Eliashberg theory (on r²SCAN's linear response, with PBEsol's spin-orbit correction) run on Zr₆RuBi₂ (P6̄2m, hexagonal) finished: clean-limit coherence length = 21.6 nm, product λ⟨ω²⟩ of EPC constant and mean square phonon frequency in r2SCAN, with any SOC correction = 159 meV², α²F-weighted log-average phonon energy from r2SCAN, including any correction for SOC = 8.2 meV
r2SCAN run on WCo₃ (P6̄m2, hexagonal), (112̄2) surface finished: γ_surf = 2.20 J m-2